Computed values

Formula; Theory; Interface dipole [eV]
bilayer with BiBrTe on top of titanium nitride bromide; r2SCAN+rVV10; 0.019